Simulation summary

| Compound | Space group | Case | Functional | Remark | Result |
|---|---|---|---|---|---|
| InGa2N3 | P3m1 | Sb substituting for In (site 2 of 2), 1 in 6 | PBE0@PBE | - | calculated widest gap near the Fermi level 1.964 eV; calculated gap between filled and empty levels 1.964 eV |
| Li2TiF6 | P42/mnm | (001) surface, 13.6 Å film | r2SCAN+D3(BJ)-ATM | - | electron affinity 3.66 eV |
| SnBiSbTe₄ | - | two-dimensional (2D) nanosheet | optB88-vdW | - | energy of formation -0.17 eV per atom |
| InGa₃B₂P₆ | #156 | neutral v_P (site 1 of 6), supercell size: 36 atoms | DFT (PBEsol) | doubtful | net spin moment of the cell 1 μB |
| InGa₂AlO₆ | #146 | neutral v_In, supercell size: 40 atoms | DFT (PBEsol) | - | mean outward shift of the defect site's first shell of neighbours 0.106 Å; largest shift of a host atom 0.326 Å |
| RuNi₂Si₆(110) surface | #71 | slab thickness = 6.3 Å | RPBE | - | work function 4.84 eV |
| aurostibite (gold diantimonide) | - | As_Sb, 1 out of 16 | DFT (PBE) | - | lattice constant a 6.752 Å; mean distance from the doped site to its 4 nearest neighbours 2.718 Å; change in volume per atom -1.240 % |
| SrB₄S₇ | #31 | As_S (site 4 of 4), doped with 3.57% arsenic | DFT (PBEsol) | - | lattice constant a 13.11 Å; lattice constant b 5.468 Å; lattice constant c 5.263 Å; mean distance from the doped site to its 2 nearest neighbours 2.080 Å; change in volume per atom 0.586 % |
| SnGeSi₂O₈ | #1 | - | DFT (PBE) | - | energy of mixing from GeSiO4 and SnSiO4 in the Cc structure -1.615 meV/atom |
| W₂HfMoS₄Se₄ | #6 | two-dimensional (2D) nanosheet, 1 monolayer | PBE+D3(BJ) | - | mean distance to the nearest neighbour 2.469 Å; height between the outermost atoms 3.456 Å; lattice constant a 3.295 Å; lattice constant b 11.49 Å |
| Ga₄Te₂SeS | #156 | neutral S_Te (site 2 of 2), supercell size: 32 atoms | HSE06@PBE | - | calculated widest gap near the Fermi level 0.873 eV; calculated gap between filled and empty levels 0.873 eV |
| YFeNiSi₂ | #119 | - | RPBE | - | density of states within about 0.2 eV of the Fermi level 0.600 states/eV per atom |
| GeSi₅ | #44 | neutral v_Si (next to 4 Si), supercell size: 30 atoms | DFT (PBEsol) | - | mean outward shift of the defect site's first shell of neighbours -0.341 Å; largest shift of a host atom 0.457 Å |
| Ba2Sn | Pnma | - | DFT (PBE) | - | energy of formation -0.61 eV per atom |
| BaSrF₂I₂(112̄0) surface | #166 | slab thickness = 6.4 Å | PET-MAD-S 1.6 (machine-learned potential) | - | surface energy 0.19 J/m² |
| Li₂TaNbO₆ | #5 | - | DFT (PBEsol) | - | volume 11.9 Å³ per atom |